Relaxed structures from a DFT study of interstitial Fe near the interface of Si4O5N2 on Si(001)

They can include metastable forms and reference structures, such as a clean host or a free molecule. Learned potentials proposed many of the starting structures, and made any amorphous part.

A periodic cell (FeH6N22O54Si154, charge -1, net moment 1 μB), relaxed in r2SCAN:
237
Lattice="11.5491 0 0 0 11.5491 0 -0.5436 -0.5228 28.8671" pbc="T T T"
O 10.9 7.323 0.161
O 0.409 11.332 0.311
Si 4.439 7.515 0.382
O 3.316 11.275 0.354
Si 10.316 11.423 0.515
Si 9.29 3.872 0.554
Si 4.97 11.218 0.62
Si 2.217 3.474 0.658
Si 5.143 3.283 0.8
Si 9.469 7.472 1.018
Si 2.228 7.669 1.058
Si 1.856 11.332 1.146
Fe 3.781 5.101 1.162
O 5.603 7.878 1.512
Si 9.569 1.804 1.801
Si 9.561 9.584 1.986
Si 5.495 1.456 2.114
Si 1.735 5.594 2.059
Si 5.571 9.433 2.121
Si 1.841 1.799 2.248
Si 9.405 5.526 2.234
Si 1.796 9.447 2.439
Si 5.57 4.968 2.485
Si 7.582 1.711 3.253
Si 11.352 1.844 3.415
Si 7.587 9.569 3.356
Si 11.399 5.543 3.478
Si 7.507 5.602 3.548
Si 3.715 1.702 3.624
Si 3.619 5.522 3.595
Si 11.324 9.454 3.558
Si 3.758 9.477 3.664
Si 7.534 3.604 4.776
Si 11.362 7.491 4.849
Si 7.548 7.61 4.776
Si 7.571 11.432 4.775
Si 11.358 11.442 4.808
Si 3.688 3.639 4.949
Si 11.387 3.668 4.888
Si 3.712 7.489 4.89
Si 3.69 11.378 4.989
Si 5.651 3.647 6.222
Si 9.436 3.654 6.209
Si 1.753 7.514 6.205
Si 5.654 7.537 6.204
Si 9.438 7.527 6.2
Si 1.71 11.39 6.221
Si 5.672 11.401 6.212
Si 9.458 11.409 6.188
Si 1.748 3.631 6.272
Si 1.722 9.456 7.545
Si 9.466 9.473 7.545
Si 1.738 1.72 7.618
Si 5.639 1.74 7.594
Si 9.462 1.744 7.593
Si 1.754 5.598 7.586
Si 5.66 5.601 7.56
Si 9.438 5.599 7.565
Si 5.634 9.466 7.559
Si 3.693 1.726 8.924
Si 3.708 5.612 8.921
Si 11.371 5.609 8.94
Si 3.663 9.481 8.877
Si 7.548 9.476 8.925
Si 11.379 9.477 8.926
Si 7.541 1.732 8.956
Si 11.379 1.724 8.968
Si 7.543 5.61 8.958
Si -0.159 -0.186 10.345
Si 3.671 -0.187 10.295
Si 7.533 -0.178 10.338
Si -0.161 3.661 10.289
Si 3.694 3.655 10.261
Si 7.528 3.661 10.281
Si -0.159 7.569 10.28
Si 3.671 7.579 10.256
Si 7.541 7.565 10.287
Si 1.781 3.638 11.636
Si 9.449 3.623 11.614
Si 5.604 3.669 11.633
Si 5.591 7.646 11.613
Si 9.474 7.593 11.632
Si 1.781 -0.185 11.705
Si 5.573 -0.176 11.674
Si 9.463 -0.173 11.698
Si 1.76 7.546 11.66
Si 9.49 5.597 12.837
Si 5.542 5.681 12.849
Si 5.569 1.746 13.023
Si 1.764 5.571 12.961
Si 1.757 1.744 13.068
Si 9.45 1.748 13.06
Si 1.815 9.446 13.088
Si 5.622 9.508 13.117
Si 9.456 9.477 13.083
Si 7.524 5.764 14.038
Si -0.207 5.43 14.246
Si 3.7 5.661 14.312
Si -0.178 1.701 14.443
Si 7.486 1.717 14.385
Si 3.682 1.804 14.445
Si -0.145 9.409 14.404
Si 3.72 9.447 14.534
Si 7.563 9.612 14.519
Si 7.332 3.852 15.286
Si -0.123 7.354 15.529
Si 7.532 7.536 15.59
Si -0.182 -0.244 15.81
Si 3.739 -0.111 15.82
Si -0.261 3.608 15.833
Si 3.615 3.799 15.755
Si 3.736 7.463 15.876
Si 7.627 -0.024 16.056
Si 9.072 3.856 16.746
Si 5.627 4.44 16.8
Si 9.488 7.076 16.776
Si 5.781 6.791 16.947
Si 1.685 6.873 16.929
Si 1.748 0.174 17.023
H 1.737 1.673 17.034
Si 1.7 4.372 17.06
Si 5.585 -0.051 17.306
N 9.285 5.422 17.418
Si 9.682 -0.041 17.474
O 8.308 2.754 17.773
O 1.367 7.838 18.23
O 5.365 10.105 18.214
O 6.048 3.952 18.349
N 5.655 1.342 18.415
N 9.766 7.63 18.416
O 10.24 1.125 18.523
O 1.964 3.715 18.549
O 6.274 6.972 18.508
O 9.473 10.234 18.461
Si 6.907 2.595 18.6
Si 9.69 6.004 18.954
Si 1.838 -0.052 19.356
Si 9.378 8.935 19.42
O 11.12 5.439 19.467
N 3.556 -0.103 19.603
O 3.406 8.668 19.567
Si 4.422 9.939 19.552
Si 1.797 8.373 19.688
Si 4.539 1.322 19.772
Si 7.125 7.062 19.888
Si 10.857 1.33 20.031
N 1.037 1.489 19.952
Si 1.913 3.042 20.026
N 7.789 8.666 20.009
N 1.174 9.992 20.043
O 7.414 2.316 20.101
N 8.47 5.925 20.128
N 3.483 2.531 20.543
O 1.343 7.103 20.682
O 7.556 -0.301 20.794
Si 0.429 5.702 20.828
O 10.363 9.025 20.76
O 5.404 9.708 20.815
O 10.578 -0.006 20.885
O 10.142 2.508 20.897
H 6.129 6.84 20.936
O 1.316 4.295 20.975
Si 7.01 9.748 21.067
Si 7.049 1.186 21.227
Si -0.117 10.203 21.167
N 5.368 1.163 21.32
Si 8.995 5.655 21.739
Si 3.88 1.622 22.045
N 10.729 5.879 22.033
H 2.902 0.533 22.057
O 8.607 4.162 22.224
Si 9.247 2.683 22.267
O 7.996 1.651 22.451
O 8.083 6.714 22.559
O 7.317 9.289 22.6
O 0.532 10.418 22.642
Si 7.22 7.84 23.328
O 5.634 7.451 23.361
O 3.955 2.074 23.601
O 10.168 2.473 23.566
Si 10.927 6.207 23.721
H 1.212 4.782 23.767
O 10.735 7.795 24.036
Si 1.005 10.926 24.137
O 2.523 -0.047 24.313
N 0.841 5.551 24.31
O 3.213 8.112 24.295
H 7.037 4.416 24.4
O 9.619 5.572 24.467
O 0.068 0.598 24.614
Si 4.697 7.562 24.681
Si 3.589 1.061 24.867
N 7.82 7.798 24.929
Si 10.507 1.714 24.954
N 0.847 9.506 25.067
N 7.079 5.022 25.207
Si 8.364 6.135 25.338
Si 10.877 8.792 25.317
O 4.942 0.329 25.376
O 4.588 6.099 25.398
O 9.778 9.965 25.422
Si 2.182 8.553 25.493
O 9.237 0.972 25.633
N 5.362 8.706 25.782
O 11.039 2.84 25.968
Si 1.348 5.612 25.968
Si 7.04 8.893 26.039
N 7.278 10.615 26.026
O 3.015 1.979 26.053
Si 5.7 5.214 26.215
O 1.827 7.143 26.222
O 2.435 4.46 26.283
Si 8.907 11.061 26.257
O 2.936 9.566 26.489
Si 5.946 0.01 26.636
N 5.095 3.695 26.74
O 10.875 7.944 26.689
Si 3.398 3.321 26.924
N 0.009 5.303 27.017
N 8.856 6.218 26.956
Si 4.398 9.271 27.079
O 6.521 1.38 27.276
Si -0.399 3.661 27.357
Si 10.453 6.553 27.427
O 6.276 6.092 27.471
O 7.426 8.437 27.557
N 5.073 10.659 27.837
O 9.241 11.021 27.846
Si 6.056 2.815 27.924
Si 7.616 6.856 27.972
O 4.203 8.15 28.172
O 0.651 2.851 28.259
O 9.828 3.642 28.254
O 7.393 3.512 28.512
O 3.895 5.58 28.528
N 3.161 2.864 28.598
H 1.09 7.346 28.591

A periodic cell (FeH6N22O54Si154), relaxed in r2SCAN:
237
Lattice="11.5491 0 0 0 11.5491 0 -0.5436 -0.5228 28.8671" pbc="T T T"
O 10.879 7.285 0.154
O 4.817 5.946 0.261
O 0.401 11.317 0.298
O 3.314 11.277 0.346
Si 4.414 7.48 0.483
Si 10.306 11.406 0.495
Si 2.199 3.554 0.627
Si 9.305 3.848 0.57
Si 4.963 11.242 0.609
Si 5.207 3.572 0.8
Si 9.442 7.434 1.001
Si 2.167 7.616 0.985
Si 1.848 11.334 1.128
O 5.497 7.867 1.698
Si 9.575 1.78 1.802
Fe 5.532 5.599 1.948
Si 1.79 5.527 1.992
Si 9.544 9.561 1.96
Si 5.499 1.568 2.067
Si 1.837 1.824 2.213
Si 9.345 5.508 2.245
Si 5.535 9.48 2.23
Si 1.798 9.415 2.397
Si 5.585 3.924 3.227
Si 7.606 1.706 3.261
Si 11.36 1.851 3.407
Si 11.402 5.548 3.419
Si 3.72 5.597 3.409
Si 7.596 9.571 3.376
Si 7.36 5.638 3.452
Si 11.321 9.446 3.525
Si 3.699 1.693 3.607
Si 3.708 9.482 3.708
Si 7.549 3.634 4.79
Si 11.36 7.482 4.814
Si 7.53 7.589 4.771
Si 7.564 11.438 4.784
Si 11.358 11.441 4.78
Si 3.71 3.673 4.902
Si 11.39 3.698 4.854
Si 3.712 7.465 4.889
Si 3.664 11.392 5.002
Si 5.657 3.65 6.25
Si 1.735 3.697 6.243
Si 9.472 3.691 6.21
Si 1.738 7.516 6.189
Si 5.647 7.536 6.21
Si 9.439 7.523 6.175
Si 1.687 11.417 6.22
Si 5.658 11.406 6.213
Si 9.463 11.425 6.175
Si 1.72 9.468 7.526
Si 9.458 9.478 7.522
Si 5.626 1.739 7.607
Si 1.74 1.766 7.588
Si 9.464 1.765 7.576
Si 1.744 5.627 7.595
Si 5.652 5.608 7.579
Si 9.442 5.623 7.573
Si 5.62 9.471 7.559
Si 3.678 1.739 8.923
Si 7.545 1.744 8.947
Si 3.698 5.625 8.93
Si 3.651 9.489 8.874
Si 7.545 9.481 8.913
Si 11.374 9.483 8.908
Si -0.167 1.755 8.95
Si 7.544 5.618 8.963
Si 11.367 5.629 8.955
Si -0.158 -0.171 10.322
Si 3.658 -0.177 10.29
Si 7.531 -0.171 10.326
Si -0.165 3.675 10.293
Si 3.686 3.665 10.264
Si 7.527 3.667 10.281
Si -0.164 7.589 10.286
Si 3.662 7.592 10.261
Si 7.538 7.576 10.286
Si 1.775 3.647 11.641
Si 9.445 3.632 11.618
Si 5.6 3.677 11.632
Si 9.469 7.606 11.636
Si 5.587 7.656 11.613
Si 1.771 -0.178 11.701
Si 5.568 -0.165 11.664
Si 9.465 -0.162 11.685
Si 1.754 7.559 11.666
Si 9.486 5.607 12.839
Si 5.538 5.69 12.849
Si 5.564 1.752 13.021
Si 1.757 5.58 12.965
Si 1.75 1.75 13.069
Si 9.447 1.753 13.06
Si 1.808 9.457 13.092
Si 5.617 9.52 13.115
Si 9.453 9.492 13.082
Si 7.519 5.77 14.04
Si -0.212 5.434 14.252
Si 3.695 5.669 14.312
Si -0.182 1.706 14.447
Si 7.482 1.721 14.384
Si 3.676 1.809 14.444
Si -0.15 9.417 14.406
Si 3.717 9.457 14.536
Si 7.558 9.625 14.518
Si 7.328 3.856 15.287
Si -0.126 7.36 15.531
Si 7.529 7.546 15.588
Si -0.184 -0.24 15.815
Si 3.735 -0.103 15.825
Si -0.265 3.611 15.84
Si 3.61 3.806 15.753
Si 3.732 7.471 15.877
Si 7.619 -0.016 16.062
Si 9.064 3.858 16.752
Si 5.622 4.445 16.801
Si 9.484 7.083 16.776
Si 5.778 6.797 16.946
Si 1.681 6.88 16.934
Si 1.745 0.173 17.032
H 1.73 1.672 17.044
Si 1.7 4.372 17.07
Si 5.578 -0.042 17.319
N 9.281 5.428 17.414
Si 9.678 -0.038 17.478
O 8.299 2.76 17.784
O 1.362 7.848 18.233
O 5.358 10.11 18.218
O 6.038 3.956 18.35
N 5.647 1.344 18.437
N 9.767 7.635 18.416
O 10.239 1.126 18.527
O 6.277 6.976 18.505
O 9.47 10.237 18.465
Si 6.897 2.601 18.612
O 1.976 3.711 18.556
Si 9.693 6.006 18.949
Si 1.837 -0.053 19.368
Si 9.379 8.937 19.423
O 11.124 5.44 19.459
N 3.554 -0.103 19.621
O 3.404 8.668 19.57
Si 4.419 9.939 19.559
Si 1.795 8.376 19.693
Si 4.534 1.321 19.798
Si 7.127 7.062 19.885
Si 10.858 1.329 20.034
N 1.037 1.488 19.958
Si 1.915 3.039 20.035
N 7.79 8.666 20.012
O 7.399 2.324 20.117
N 8.474 5.923 20.123
N 1.175 9.992 20.061
N 3.477 2.526 20.574
O 1.344 7.102 20.683
O 7.549 -0.299 20.8
Si 0.434 5.701 20.819
O 10.36 9.028 20.768
O 5.403 9.704 20.82
O 10.581 -0.003 20.898
O 10.138 2.509 20.892
H 6.133 6.834 20.933
O 1.316 4.296 20.978
Si 7.009 9.747 21.067
Si 7.042 1.186 21.239
Si -0.119 10.204 21.181
N 5.362 1.161 21.352
Si 9 5.648 21.73
N 10.735 5.871 22.027
H 2.897 0.524 22.092
Si 3.872 1.617 22.077
O 8.609 4.159 22.225
Si 9.244 2.677 22.261
O 7.995 1.649 22.459
O 8.088 6.7 22.559
O 7.316 9.281 22.602
O 0.517 10.411 22.669
O 5.629 7.441 23.348
Si 7.219 7.827 23.314
O 3.933 2.067 23.643
O 10.169 2.459 23.559
H 1.269 4.78 23.727
Si 10.944 6.177 23.714
O 10.767 7.764 24.052
Si 0.985 10.918 24.163
H 7.054 4.403 24.323
N 0.851 5.496 24.307
O 3.205 8.101 24.307
O 2.496 -0.043 24.367
O 9.635 5.547 24.46
O 0.039 0.58 24.651
Si 4.689 7.533 24.663
Si 3.564 1.063 24.913
Si 10.463 1.693 24.948
N 7.818 7.767 24.919
N 0.847 9.498 25.103
N 7.09 4.977 25.154
Si 8.368 6.103 25.311
Si 10.877 8.77 25.327
O 4.904 0.303 25.416
O 4.582 6.053 25.358
O 9.764 9.934 25.417
Si 2.174 8.527 25.51
O 9.183 0.942 25.601
N 5.358 8.649 25.789
O 10.945 2.82 25.987
Si 1.345 5.581 25.961
Si 7.037 8.853 26.029
N 7.255 10.578 26.029
O 3.007 1.976 26.126
Si 5.712 5.169 26.15
O 1.809 7.111 26.218
Si 8.885 11.033 26.24
O 2.473 4.496 26.374
O 2.935 9.456 26.582
Si 5.914 -0.053 26.654
O 10.854 7.925 26.702
N 5.093 3.681 26.752
N 8.848 6.166 26.937
Si 3.395 3.312 26.999
N 0.003 5.28 27.004
Si 4.414 9.151 27.118
O 6.439 1.315 27.348
Si -0.39 3.64 27.355
O 6.269 6.049 27.411
Si 10.438 6.521 27.416
O 7.426 8.395 27.547
O 9.23 11.015 27.829
Si 6.089 2.808 27.911
Si 7.604 6.809 27.94
N 5.079 10.553 27.858
O 0.749 2.828 28.154
O 4.293 7.955 28.17
O 7.491 3.441 28.404
O 9.95 3.648 28.396
H 1.068 7.38 28.522
N 3.197 2.982 28.715

A periodic cell (FeH6N22O54Si154), relaxed in r2SCAN:
237
Lattice="11.5491 0 0 0 11.5491 0 -0.5436 -0.5228 28.8671" pbc="T T T"
O 10.969 7.336 0.157
Si 4.627 7.463 0.339
O 0.418 11.314 0.294
O 3.336 11.331 0.342
Si 10.324 11.407 0.494
Si 2.14 3.51 0.643
Si 9.341 3.849 0.565
Si 4.985 11.264 0.615
Si 5.271 3.408 0.845
Fe 3.688 5.564 1.033
Si 9.534 7.462 1.02
Si 2.199 7.452 1.055
Si 1.87 11.3 1.114
O 5.85 7.959 1.339
Si 9.58 1.78 1.8
Si 1.613 5.423 1.994
Si 9.606 9.571 1.981
Si 5.499 1.506 2.094
Si 5.665 9.469 2.073
Si 1.847 1.776 2.231
Si 9.394 5.516 2.23
Si 5.526 5.23 2.252
Si 1.868 9.349 2.352
Si 7.593 1.7 3.246
Si 11.363 1.82 3.409
Si 7.638 9.567 3.359
Si 3.6 5.477 3.506
Si 11.363 5.504 3.508
Si 7.46 5.602 3.495
Si 11.396 9.417 3.517
Si 3.72 1.668 3.608
Si 3.817 9.406 3.595
Si 7.509 3.603 4.749
Si 3.703 7.435 4.847
Si 11.372 7.475 4.837
Si 7.535 7.593 4.759
Si 7.58 11.427 4.771
Si 11.394 11.405 4.778
Si 3.67 3.613 4.912
Si 11.37 3.63 4.898
Si 3.712 11.315 4.938
Si 5.63 3.636 6.202
Si 9.41 3.647 6.193
Si 1.759 7.491 6.19
Si 5.638 7.508 6.182
Si 9.436 7.507 6.176
Si 1.737 11.363 6.194
Si 5.673 11.376 6.194
Si 9.481 11.391 6.161
Si 1.745 3.619 6.258
Si 1.727 9.436 7.528
Si 5.62 9.442 7.544
Si 9.455 9.456 7.524
Si 1.75 1.699 7.594
Si 5.625 1.721 7.571
Si 9.451 1.728 7.57
Si 1.755 5.581 7.578
Si 5.652 5.583 7.553
Si 9.43 5.588 7.555
Si 3.691 1.712 8.918
Si 7.531 1.714 8.937
Si 11.379 1.715 8.94
Si 3.704 5.597 8.919
Si 11.367 5.594 8.931
Si 3.658 9.466 8.873
Si 7.538 9.457 8.91
Si 11.374 9.46 8.904
Si 7.536 5.595 8.952
Si -0.163 3.645 10.279
Si 3.69 3.64 10.259
Si 7.523 3.642 10.271
Si -0.168 7.557 10.271
Si 3.665 7.565 10.255
Si 7.533 7.551 10.282
Si 3.664 11.349 10.29
Si -0.17 11.351 10.322
Si 7.518 11.355 10.324
Si 1.774 3.627 11.634
Si 9.444 3.609 11.607
Si 5.601 3.656 11.63
Si 5.585 7.636 11.614
Si 9.466 7.582 11.629
Si 1.767 -0.194 11.695
Si 5.564 -0.186 11.672
Si 9.454 -0.183 11.685
Si 1.751 7.536 11.657
Si 9.483 5.584 12.835
Si 5.537 5.669 12.849
Si 5.561 1.736 13.024
Si 1.752 5.561 12.961
Si 1.745 1.734 13.068
Si 9.441 1.735 13.059
Si 1.803 9.439 13.086
Si 5.613 9.5 13.12
Si 9.445 9.471 13.081
Si 7.518 5.753 14.041
Si -0.218 5.419 14.252
Si 3.69 5.655 14.31
Si -0.189 1.694 14.448
Si 7.477 1.71 14.389
Si 3.671 1.797 14.446
Si -0.155 9.402 14.405
Si 3.71 9.445 14.537
Si 7.551 9.611 14.524
Si 7.322 3.844 15.295
Si -0.134 7.346 15.534
Si 7.524 7.531 15.59
Si -0.189 -0.252 15.816
Si 3.731 -0.113 15.831
Si -0.276 3.6 15.846
Si 3.602 3.795 15.755
Si 3.726 7.458 15.875
Si 7.609 -0.024 16.071
Si 9.053 3.852 16.766
Si 5.612 4.439 16.804
Si 9.476 7.077 16.785
Si 1.676 6.872 16.937
Si 1.74 0.172 17.035
H 1.723 1.671 17.034
Si 5.771 6.791 16.952
Si 1.692 4.365 17.074
Si 5.567 -0.043 17.339
N 9.267 5.424 17.427
Si 9.672 -0.042 17.478
O 8.283 2.757 17.799
O 1.364 7.846 18.233
O 5.341 10.112 18.24
O 6.022 3.954 18.355
N 9.751 7.636 18.424
O 10.234 1.13 18.517
N 5.632 1.342 18.46
O 6.267 6.98 18.511
O 9.463 10.239 18.471
Si 6.88 2.601 18.627
O 1.969 3.712 18.563
Si 9.672 6.008 18.962
Si 1.827 -0.046 19.373
Si 9.369 8.942 19.433
O 11.105 5.441 19.468
N 3.54 -0.099 19.648
O 3.392 8.672 19.591
Si 4.407 9.943 19.584
Si 1.781 8.38 19.696
Si 4.519 1.325 19.827
Si 7.111 7.075 19.896
Si 10.843 1.338 20.029
N 1.023 1.495 19.961
Si 1.903 3.046 20.045
N 7.778 8.676 20.024
O 7.378 2.337 20.134
N 8.455 5.936 20.138
N 1.157 9.997 20.052
N 3.463 2.538 20.593
O 1.325 7.109 20.685
O 7.529 -0.286 20.811
Si 0.416 5.707 20.826
O 10.351 9.037 20.777
O 5.394 9.707 20.843
O 10.558 0.005 20.886
O 10.119 2.519 20.885
H 6.116 6.852 20.946
O 1.3 4.303 20.984
Si 7.002 9.756 21.086
Si -0.13 10.221 21.178
Si 7.025 1.197 21.258
N 5.346 1.177 21.383
Si 8.983 5.663 21.746
N 10.718 5.882 22.033
H 2.888 0.554 22.128
Si 3.859 1.65 22.111
O 8.594 4.172 22.235
Si 9.231 2.691 22.259
O 7.986 1.66 22.471
O 8.083 6.717 22.587
O 7.326 9.298 22.62
O 0.531 10.47 22.649
O 5.644 7.476 23.399
Si 7.231 7.853 23.351
O 10.163 2.472 23.55
O 3.911 2.119 23.677
H 1.257 4.828 23.727
Si 10.931 6.21 23.714
O 10.729 7.798 24.026
Si 0.986 10.96 24.156
N 0.853 5.561 24.297
O 3.232 8.115 24.298
O 2.478 0.03 24.4
H 7.039 4.428 24.423
O 9.638 5.574 24.484
O 0.019 0.597 24.656
Si 4.7 7.549 24.711
Si 10.451 1.716 24.945
Si 3.573 1.109 24.955
N 7.819 7.794 24.962
N 0.843 9.512 25.051
N 7.104 5.015 25.243
Si 10.877 8.793 25.304
O 4.929 0.325 25.384
O 4.606 6.075 25.407
Si 8.385 6.134 25.352
O 9.772 9.959 25.42
Si 2.182 8.57 25.472
O 9.178 0.966 25.613
Si 1.375 5.621 25.946
N 5.346 8.634 25.891
O 10.944 2.856 25.963
N 7.26 10.587 26.031
Si 7.032 8.868 26.084
O 3.099 1.983 26.239
Si 5.727 5.224 26.242
O 1.842 7.156 26.208
Si 8.889 11.05 26.243
O 2.457 4.458 26.257
O 2.932 9.602 26.453
Si 5.937 -0.009 26.63
O 10.893 7.941 26.677
N 5.131 3.708 26.781
Si 3.427 3.403 27.018
N 0.045 5.297 27.009
N 8.888 6.202 26.973
Si 4.347 9.27 27.123
O 6.519 1.353 27.283
Si -0.353 3.65 27.337
Si 10.49 6.549 27.419
O 6.301 6.108 27.512
O 7.463 8.435 27.598
N 5.075 10.649 27.845
O 9.24 11.023 27.833
Si 6.119 2.806 27.907
Si 7.667 6.854 27.996
O 0.792 2.797 28.101
O 3.87 5.669 28.261
O 3.948 8.271 28.31
O 7.503 3.464 28.434
O 9.988 3.637 28.388
H 1.335 7.223 28.516
N 3.198 3.152 28.803

A periodic cell (FeH6N22O54Si154, charge +1, net moment 1 μB), relaxed in r2SCAN:
237
Lattice="11.5491 0 0 0 11.5491 0 -0.5436 -0.5228 28.8671" pbc="T T T"
O 10.881 7.274 0.154
O 4.86 5.939 0.303
O 0.396 11.343 0.309
O 3.312 11.297 0.346
Si 4.439 7.476 0.499
Si 10.299 11.407 0.487
Si 2.2 3.561 0.616
Si 9.306 3.853 0.558
Si 4.953 11.23 0.59
Si 5.212 3.576 0.788
Si 9.44 7.434 0.989
Si 2.183 7.611 0.977
Si 1.844 11.341 1.129
O 5.497 7.883 1.726
Si 9.572 1.791 1.792
Si 9.549 9.561 1.948
Si 1.789 5.526 1.986
Fe 5.533 5.559 1.985
Si 5.504 1.561 2.058
Si 1.838 1.84 2.208
Si 9.344 5.507 2.236
Si 5.536 9.498 2.238
Si 1.798 9.414 2.384
Si 5.569 3.871 3.239
Si 7.603 1.71 3.256
Si 11.357 1.849 3.403
Si 3.703 5.589 3.429
Si 11.4 5.554 3.411
Si 7.606 9.586 3.365
Si 7.37 5.622 3.463
Si 11.322 9.446 3.515
Si 3.704 1.706 3.606
Si 3.7 9.501 3.703
Si 7.565 3.647 4.809
Si 11.379 3.699 4.84
Si 11.358 7.485 4.807
Si 7.524 7.597 4.766
Si 7.558 11.443 4.795
Si 11.358 11.439 4.774
Si 3.673 3.696 4.93
Si 3.713 7.479 4.89
Si 3.67 11.405 5.014
Si 9.485 3.683 6.234
Si 1.735 7.517 6.183
Si 5.647 7.549 6.207
Si 9.436 7.525 6.167
Si 1.684 11.419 6.218
Si 5.658 11.405 6.22
Si 9.466 11.425 6.173
Si 1.702 3.684 6.265
Si 5.646 3.665 6.251
Si 1.722 9.468 7.523
Si 9.454 9.477 7.52
Si 5.624 1.738 7.602
Si 1.735 1.754 7.602
Si 9.462 1.755 7.587
Si 1.747 5.631 7.594
Si 5.651 5.627 7.578
Si 9.434 5.63 7.573
Si 5.619 9.473 7.569
Si 3.679 1.745 8.927
Si 3.699 5.627 8.932
Si 3.648 9.492 8.877
Si 7.546 9.484 8.917
Si 11.372 9.485 8.903
Si 7.538 1.751 8.951
Si 11.379 1.756 8.962
Si 7.54 5.621 8.968
Si 11.365 5.623 8.952
Si -0.162 -0.174 10.325
Si 3.66 -0.175 10.292
Si 7.525 -0.168 10.329
Si -0.168 3.677 10.299
Si 3.686 3.668 10.269
Si 7.523 3.671 10.287
Si -0.165 7.59 10.28
Si 3.662 7.595 10.264
Si 7.535 7.58 10.29
Si 1.774 3.65 11.645
Si 9.442 3.634 11.622
Si 5.598 3.679 11.637
Si 9.468 7.605 11.634
Si 5.585 7.659 11.617
Si 1.77 -0.175 11.701
Si 5.566 -0.164 11.669
Si 9.461 -0.159 11.687
Si 1.752 7.559 11.665
Si 9.485 5.609 12.842
Si 5.536 5.693 12.852
Si 5.563 1.754 13.025
Si 1.755 5.583 12.967
Si 1.749 1.752 13.071
Si 9.446 1.755 13.063
Si 1.807 9.459 13.091
Si 5.616 9.521 13.119
Si 9.45 9.493 13.081
Si 7.518 5.773 14.042
Si -0.214 5.435 14.254
Si 3.692 5.672 14.314
Si -0.183 1.706 14.449
Si 7.481 1.722 14.386
Si 3.675 1.81 14.447
Si -0.151 9.419 14.405
Si 3.714 9.459 14.537
Si 7.557 9.626 14.52
Si 7.326 3.858 15.286
Si -0.128 7.362 15.53
Si 7.527 7.548 15.589
Si -0.184 -0.239 15.815
Si 3.733 -0.101 15.827
Si -0.267 3.612 15.842
Si 3.608 3.808 15.753
Si 3.729 7.473 15.879
Si 7.619 -0.014 16.064
Si 9.063 3.858 16.752
Si 5.621 4.446 16.802
Si 9.482 7.085 16.776
Si 5.776 6.799 16.948
Si 1.678 6.882 16.936
Si 1.744 0.174 17.034
H 1.728 1.673 17.038
Si 1.698 4.374 17.071
Si 5.578 -0.042 17.321
N 9.281 5.429 17.41
Si 9.678 -0.038 17.479
O 8.297 2.759 17.78
O 1.36 7.85 18.232
O 5.357 10.11 18.216
O 6.038 3.956 18.347
N 5.647 1.345 18.435
N 9.766 7.635 18.414
O 10.24 1.125 18.525
O 6.275 6.977 18.504
O 9.467 10.236 18.462
Si 6.897 2.601 18.612
O 1.975 3.71 18.553
Si 9.693 6.007 18.947
Si 1.837 -0.052 19.37
Si 9.378 8.937 19.423
O 11.125 5.44 19.455
N 3.554 -0.103 19.62
O 3.404 8.668 19.566
Si 4.419 9.938 19.558
Si 1.795 8.377 19.692
Si 4.534 1.321 19.798
Si 7.126 7.062 19.884
Si 10.858 1.329 20.033
N 1.037 1.489 19.956
Si 1.915 3.04 20.034
N 7.789 8.665 20.012
O 7.399 2.325 20.116
N 8.474 5.923 20.121
N 1.175 9.993 20.062
N 3.478 2.527 20.572
O 1.344 7.102 20.681
O 7.55 -0.299 20.799
Si 0.435 5.701 20.814
O 10.359 9.027 20.766
O 5.403 9.703 20.819
O 10.583 -0.002 20.899
O 10.138 2.51 20.888
H 6.133 6.833 20.934
O 1.317 4.296 20.976
Si 7.008 9.748 21.066
Si 7.042 1.186 21.238
Si -0.12 10.202 21.18
N 5.362 1.161 21.352
Si 9.001 5.645 21.726
N 10.736 5.87 22.024
H 2.895 0.527 22.093
Si 3.872 1.62 22.075
O 8.61 4.159 22.226
Si 9.244 2.676 22.256
O 7.995 1.649 22.459
O 8.091 6.695 22.562
O 7.316 9.281 22.602
O 0.514 10.402 22.671
O 5.632 7.438 23.347
Si 7.221 7.825 23.308
O 3.932 2.066 23.645
O 10.172 2.456 23.554
H 1.291 4.794 23.71
Si 10.947 6.172 23.708
O 10.771 7.757 24.058
Si 0.985 10.912 24.161
H 7.055 4.404 24.314
N 0.854 5.488 24.303
O 3.205 8.103 24.31
O 2.497 -0.052 24.37
O 9.642 5.541 24.462
O 0.041 0.575 24.653
Si 4.689 7.53 24.657
Si 3.563 1.058 24.907
Si 10.464 1.688 24.938
N 7.819 7.763 24.916
N 0.85 9.496 25.11
N 7.093 4.971 25.15
Si 8.372 6.099 25.302
Si 10.88 8.765 25.328
O 4.904 0.3 25.416
O 4.581 6.051 25.356
O 9.765 9.928 25.421
Si 2.174 8.522 25.513
O 9.182 0.941 25.596
N 5.361 8.643 25.789
O 10.945 2.813 25.985
Si 1.346 5.576 25.953
Si 7.042 8.849 26.022
N 7.256 10.575 26.028
O 3.011 1.966 26.129
Si 5.715 5.169 26.14
O 1.81 7.104 26.219
Si 8.887 11.032 26.231
O 2.475 4.494 26.378
Si 5.915 -0.058 26.645
O 2.935 9.435 26.601
O 10.856 7.925 26.71
N 5.095 3.68 26.752
N 8.849 6.16 26.934
Si 3.396 3.306 26.987
N 0.004 5.276 27.001
Si 4.421 9.137 27.118
Si -0.388 3.637 27.343
O 6.434 1.307 27.357
O 6.267 6.043 27.41
Si 10.439 6.517 27.41
O 7.426 8.393 27.544
O 9.228 11.02 27.826
Si 6.097 2.807 27.894
Si 7.604 6.806 27.928
N 5.079 10.55 27.856
O 0.753 2.827 28.148
O 4.32 7.953 28.191
O 7.494 3.444 28.393
O 9.959 3.642 28.399
H 1.081 7.365 28.513
N 3.203 2.988 28.715
